First-principles data

Calculations on the 11 non-hydroxyl O atoms (those within 4 Å of the defect) at interstitial H (charge -1; as a hydroxyl; nearest metals In at 2.4 Å, In at 2.6 Å, Zn at 2.7 Å, Zn at 2.7 Å and In at 2.8 Å) in indium zinc oxide (amorphous, 2 In per 1 Zn) with DFT (r2SCAN) (remark: not checked against measurements; a learned potential made the glass; it may ionize in a larger cell; metals trap two of the electrons, and in HSE06 such forms are almost never as stable as charge +1; without the cell's charged background, about 0.2 eV higher per unit of positive charge) yield an average O 1s XPS binding-energy shift (initial-state approximation, referenced to the same atoms without the defect) of 0.00 eV.
With DFT (r2SCAN), we obtain for the 15 O atoms (those within 4 Å of the defect) at an O vacancy holding one H (charge -1; as H on metal; the missing O was bonded to 1 In, 2 Ga and 1 Zn; nearest metals Zn at 2.1 Å, In at 2.2 Å, Ga at 2.2 Å, Ga at 2.8 Å and Zn at 3.1 Å) in amorphous phase of In-Ga-Zn-O with 1:4:1 cation stoichiometry (remark: not checked against measurements; a learned potential made the glass; it may ionize in a larger cell; metals trap two of the electrons, and in HSE06 such forms are almost never as stable as charge +1; without the cell's charged background, about 0.2 eV higher per unit of positive charge) an average O 1s XPS binding-energy shift (initial-state approximation, referenced to the same atoms without the defect) of -0.11 eV.
With DFT (r2SCAN), we obtain for the 12 O atoms (those within 4 Å of the defect) at an O vacancy (charge +2; the missing O was bonded to 2 Ga and 1 Zn; nearest metals Zn at 2.2 Å, In at 2.5 Å, Ga at 2.7 Å, Ga at 3.0 Å and Zn at 3.2 Å) in amorphous phase of In-Ga-Zn-O with 2:3:1 cation stoichiometry (remark: not checked against measurements; a learned potential made the glass; without the cell's charged background, about 0.2 eV higher per unit of positive charge) an average O 1s XPS binding-energy shift (initial-state approximation, referenced to the same atoms without the defect) of 0.11 eV.
Calculations on the 12 O atoms (those within 4 Å of the defect) at an O vacancy holding one H (charge +1; as H on metal; the missing O was bonded to 3 In and 1 Zn; nearest metals In at 2.0 Å, Zn at 2.0 Å, In at 2.3 Å, In at 2.4 Å and Ga at 3.2 Å) in amorphous phase of In-Ga-Zn-O with 2:1:1 cation stoichiometry with DFT (r2SCAN) (remark: not checked against measurements; a learned potential made the glass; without the cell's charged background, about 0.2 eV higher per unit of positive charge) yield an average O 1s XPS binding-energy shift (initial-state approximation, referenced to the same atoms without the defect) of 0.24 eV.
With DFT (r2SCAN), we obtain for the 16 O atoms (those within 4 Å of the defect) at an O vacancy with one H 2.3 Å away (charge -1; as H on metal; the missing O was bonded to 3 Ga; the metals nearest to the vacant site are Ga at 1.0 Å, Ga at 1.7 Å, Ga at 3.0 Å, Ga at 3.5 Å and Ga at 3.6 Å) in amorphous Ga2O3 (remark: not checked against measurements; a learned potential made the glass; metals trap two of the electrons; includes a lasting rearrangement of the glass; without the cell's charged background, about 0.2 eV higher per unit of positive charge) an average O 1s XPS binding-energy shift (initial-state approximation, referenced to the same atoms without the defect) of -0.22 eV.
With DFT (r2SCAN), we obtain for the 18 O atoms (those within 4 Å of the defect) at an O vacancy holding two H (charge 0; as two H on metals; the missing O was bonded to 3 In and 1 Ga; nearest metals In at 2.1 Å, Ga at 2.2 Å, In at 2.3 Å, In at 2.4 Å and In at 3.3 Å) in indium gallium oxide (amorphous, 3 In per 1 Ga) (remark: not checked against measurements; a learned potential made the glass) an average O 1s XPS binding-energy shift (initial-state approximation, referenced to the same atoms without the defect) of 0.06 eV.
With DFT (r2SCAN), we obtain for the 12 O atoms (those within 4 Å of the defect) at an O vacancy holding one H (charge +1; as H on metal; the missing O was bonded to 1 In and 2 Ga; nearest metals Ga at 1.9 Å, In at 2.3 Å, Ga at 2.8 Å, In at 3.5 Å and In at 3.6 Å) in indium gallium oxide (amorphous, 1 In per 1 Ga) (remark: not checked against measurements; a learned potential made the glass; without the cell's charged background, about 0.2 eV higher per unit of positive charge) an average O 1s XPS binding-energy shift (initial-state approximation, referenced to the same atoms without the defect) of -0.06 eV.
With DFT (r2SCAN), we obtain for the 102 O atoms in amorphous In-Ga-Zn oxide (In:Ga:Zn = 3:2:1) (defect-free, quenched sample 8) (remark: not checked against measurements; a learned potential made the glass) an average initial-state O 1s binding energy shift of the 7 atoms bonded to 3 In and 1 Zn, relative to the average over all O atoms of 0.06 eV, an initial-state O 1s core-electron binding energy (CEBE) relative to the mean of all O atoms, averaged across the 9 with bonds to 4 In of -0.08 eV, an average initial-state O 1s binding energy shift of the 13 atoms bonded to 1 In and 2 Ga, relative to the average over all O atoms of 0.03 eV, a mean O 1s core-level binding-energy shift for the 4 sites with 1 In, 2 Ga and 1 Zn nearest neighbors (initial state, relative to the mean of all O sites) of 0.24 eV, a mean O 1s core-level binding-energy shift for the 5 sites with 1 In, 1 Ga and 1 Zn nearest neighbors (initial state, relative to the mean of all O sites) of -0.19 eV and a mean O 1s core-level binding-energy shift for the 4 sites with 1 In, 1 Ga and 2 Zn nearest neighbors (initial state, relative to the mean of all O sites) of 0.35 eV.
With DFT (r2SCAN), we obtain for the 11 non-hydroxyl O atoms (those within 4 Å of the defect) at interstitial H (charge +1; as a hydroxyl; nearest metals Zn at 2.4 Å, Zn at 2.5 Å, Zn at 2.5 Å, Zn at 2.6 Å and Zn at 2.8 Å) in gallium zinc oxide (amorphous, 1 Ga per 5 Zn) (remark: not checked against measurements; a learned potential made the glass; includes a lasting rearrangement of the glass; without the cell's charged background, about 0.2 eV higher per unit of positive charge) an average O 1s XPS binding-energy shift (initial-state approximation, referenced to the same atoms without the defect) of 0.02 eV.
Calculations on the 22 non-hydroxyl O atoms (those within 4 Å of the defect) at an O vacancy holding two H (charge +2; as one H on metal and a hydroxyl; the missing O was bonded to 3 In and 1 Zn; nearest metals Zn at 1.7 Å, In at 2.0 Å, In at 2.6 Å, In at 3.0 Å and In at 3.6 Å) in amorphous In-Zn oxide (In:Zn = 1:3) with DFT (r2SCAN) (remark: not checked against measurements; a learned potential made the glass; without the cell's charged background, about 0.2 eV higher per unit of positive charge) yield an average O 1s XPS binding-energy shift (initial-state approximation, referenced to the same atoms without the defect) of 0.06 eV.
With DFT (r2SCAN), we obtain for the 10 non-hydroxyl O atoms (those within 4 Å of the defect) at interstitial H (charge -1; as a hydroxyl; nearest metals Zn at 2.3 Å, In at 2.6 Å, In at 2.6 Å, Zn at 2.9 Å and In at 3.0 Å) in amorphous phase of In-Ga-Zn-O with 4:1:1 cation stoichiometry (remark: not checked against measurements; a learned potential made the glass; it may ionize in a larger cell; metals trap two of the electrons, and in HSE06 such forms are almost never as stable as charge +1; without the cell's charged background, about 0.2 eV higher per unit of positive charge) an average O 1s XPS binding-energy shift (initial-state approximation, referenced to the same atoms without the defect) of 0.00 eV.
With DFT (r2SCAN), we obtain for the 13 O atoms (those within 4 Å of the defect) at an O vacancy (charge +2; the missing O was bonded to 2 In and 1 Zn; nearest metals In at 1.7 Å, In at 2.4 Å, Zn at 2.8 Å, Ga at 3.1 Å and Zn at 3.5 Å) in amorphous phase of In-Ga-Zn-O with 2:1:2 cation stoichiometry (remark: not checked against measurements; a learned potential made the glass; without the cell's charged background, about 0.2 eV higher per unit of positive charge) an average O 1s XPS binding-energy shift (initial-state approximation, referenced to the same atoms without the defect) of 0.29 eV.